1. gas-phase reaction BiH2(iPr) → BiH3 + propene: ωB97M(2)//PBE0-D3(BJ) (remark: not checked against measurements) 298 K reaction enthalpy 91.8 kJ mol⁻¹
2. gas-phase reaction Y(OMe)3 → YH(OMe)2 + HCHO: ωB97M(2)//PBE0-D3(BJ) (remark: not checked against measurements) 298 K reaction enthalpy 263.6 kJ mol⁻¹
3. gas-phase reaction ZrCp(NMe2)3 + HF → ZrCpF(NMe2)2 + HNMe2: CCSD(T)//PBE0-D3(BJ) (remark: not checked against measurements) 298 K reaction enthalpy -109.2 kJ mol⁻¹
4. the gas-phase protolysis SiH3N(CH3)2 + HI → SiH2IN(CH3)2 + H2: CCSD(T)//ωB97X-D3(BJ) ΔH_r(T = 298 K) -88.2 kJ mol⁻¹
5. homogeneous gas reaction in which RuF₅ and AlH(CH₃)₂ swap ligands to yield RuHF₄ and Al(CH₃)₂F: PW6B95-D3(BJ)//ωB97X-D3(BJ) (remark: not checked against measurements) ΔH_r(T = 298 K) -282.2 kJ mol⁻¹
6. the gas-phase reaction CF2CCHCCF → CF2CCCCF + H: ωB97M-V//PBE0-D3(BJ) ΔH_r(T = 298 K) 348.2 kJ mol⁻¹
7. the gas-phase reaction Ir(thd)(C2H4)2 + NH3 → Ir(NH2)(C2H4)2 + Hthd, thd: 2,2,6,6-tetramethyl-3,5-heptanedionato: r2SCAN-D4//PBE0-D3(BJ) (remark: not checked against measurements) 298 K reaction enthalpy 163.7 kJ mol⁻¹
8. gas-phase reaction Al(CH3CH(CH3)O)(CH3)2 + Si(O)(OSiH3)3 → Al(CH3CH(CH3)O)(CH2)(CH3) + Si(OH)(OSiH3)3, second reactant: a molecular model of a non-bridging oxygen, which is an Si-O radical; surface modeled: silica: PBE0-D3(BJ)//ωB97X-D3(BJ) (remark: not checked against measurements; the pair has a much lower bound form, so the molecule may stay on the site instead) ΔH_r(T = 298 K) -91.3 kJ mol⁻¹
9. gas-phase reaction Si(OCH3)3(CH2CH2CH3) + Si(OH)2(OSiH3)2 → Si(OCH3)2(CH2CH2CH3)(OSi(OH)(OSiH3)2) + CH3OH, second reactant: a molecular model of a geminal silanol; surface modeled: silica: PW6B95-D3(BJ)//ωB97X-D3(BJ) (remark: not checked against measurements) ΔH_r(T = 298 K) -41.4 kJ mol⁻¹
10. the gas-phase reaction Si(OCH3)3(CH2CH2CH3) + SiH(NH2)3 → SiH(OCH3)2(CH2CH2CH3) + Si(NH2)3(OCH3), second reactant: a molecular model of a hydride on nitride; surface modeled: silicon nitride: PW6B95-D3(BJ)//ωB97X-D3(BJ) (remark: not checked against measurements) ΔH_r(T = 298 K) 3.0 kJ mol⁻¹
11. gas-phase reaction NbF3 → NbF2 + F: rev-vdW-DF2//PBE0-D3(BJ) (remark: not checked against measurements; a ground state's spin is unsure) ΔH_r(T = 298 K) 586.4 kJ mol⁻¹
12. gas-phase proton-transfer reaction MoCl₅ + HCOOH → Mo(HCOO)Cl₄ + HCl: PBE0-D3(BJ)//ωB97X-D3(BJ) (ωB97X-V for some structures) (remark: the same calculation in ωB97M-V missed its lab check on transition metals' reaction enthalpies) ΔH_r(T = 298 K) 0.2 kJ mol⁻¹
13. gas-phase reaction WF6 + H2O → WF5(OH) + HF: CCSD(T)//PBE0-D3(BJ) (remark: not checked against measurements) 298 K reaction enthalpy 15.2 kJ mol⁻¹
14. gas-phase reaction TiEtCl3 → TiHCl3 + C2H4: ωB97M(2)//PBE0-D3(BJ) (remark: not checked against measurements) 298 K reaction enthalpy 151.6 kJ mol⁻¹
15. gas-phase reaction HfCpCl3 + Si(OSiH3)3 → HfCpCl2 + SiCl(OSiH3)3, second reactant: a molecular model of an E′ centre, which is a threefold Si with an unpaired electron; surface modeled: silica: ωB97M-V//ωB97X-D3(BJ) (remark: not checked against measurements; strong spin-orbit coupling is left out) ΔH_r(T = 298 K) -22.1 kJ mol⁻¹, ΔG of reaction at 100 °C and 1 bar -19.8 kJ mol⁻¹, ΔG of reaction at 200 °C and 1 bar -19.0 kJ mol⁻¹, ΔG of reaction at 300 °C and 1 bar -18.1 kJ mol⁻¹, ΔG of reaction at 400 °C and 1 bar -17.2 kJ mol⁻¹
16. gas-phase reaction BiH2I → BiH + HI: ωB97M(2)//PBE0-D3(BJ) (remark: not checked against measurements; spin-orbit coupling is treated only roughly) 298 K reaction enthalpy 107.0 kJ mol⁻¹
17. the gas-phase reaction In(NMe2) → InH + MeN=CH2: r2SCAN-D4//PBE0-D3(BJ) (remark: not checked against measurements) 298 K reaction enthalpy 154.5 kJ mol⁻¹
18. gas-phase reaction IrCp(CO)2 + H2 → IrH(CO)2 + CpH: ωB97M(2)//PBE0-D3(BJ) (remark: not checked against measurements) 298 K reaction enthalpy 235.5 kJ mol⁻¹
19. WOF₄ + NH₃ → W(NH₂)(OH)F₄ (addition, gas phase): r2SCAN-D4//ωB97X-D3(BJ) (remark: not checked against measurements) ΔH_r(T = 298 K) -3.1 kJ mol⁻¹
20. gas-phase protolysis Ni(CH2CHCH2)Cp + HCl → Ni(CH2CHCH2)Cl + CpH: ωB97M-V//ωB97X-D3(BJ) (remark: this method missed its lab check on transition metals' reaction enthalpies) ΔH_r(T = 298 K) 45.2 kJ mol⁻¹, ΔG of reaction at 100 °C and 1 bar 28.3 kJ mol⁻¹, ΔG of reaction at 200 °C and 1 bar 24.0 kJ mol⁻¹, ΔG of reaction at 300 °C and 1 bar 19.9 kJ mol⁻¹, ΔG of reaction at 400 °C and 1 bar 15.9 kJ mol⁻¹
21. the gas-phase reaction Ir(EtCp)(CO)2 → Ir(CO)2 + EtCp: r2SCAN+rVV10//PBE0-D3(BJ) (remark: not checked against measurements; spin-orbit coupling is treated only roughly) ΔH_r(T = 298 K) 387.1 kJ mol⁻¹
22. the gas-phase reaction VO(OiPr)3 + NH3 → VO(NH2)(OiPr)2 + iPrOH: ωB97M(2)//PBE0-D3(BJ) (remark: not checked against measurements) 298 K reaction enthalpy 62.0 kJ mol⁻¹
23. the gas-phase ligand exchange Ga(C2H5)3 + Al(CH3)3 → Ga(C2H5)2(CH3) + Al(C2H5)(CH3)2: PBE0-D3(BJ)//ωB97X-D3(BJ) (remark: not checked against measurements) ΔH_r(T = 298 K) 2.6 kJ mol⁻¹
24. gas-phase reaction WOCl2 → WCl2 + O: ωB97M(2)//PBE0-D3(BJ) (remark: not checked against measurements; a ground state's spin is unsure) ΔH_r(T = 298 K) 755.0 kJ mol⁻¹